Simulation summary

formula & symmetry & case & functional & remark & distance from the Cl atom to its nearest neighbour, Mg (charge +1) [Å] \\
\hline
tetragonal ordered Mg₀.₅Zn₀.₅Se & P4̄m2 & interstitial Cl atom (Clᵢ), ordered phase of the alloy & HSE & the guest may have taken a host atom's site & 2.47 \\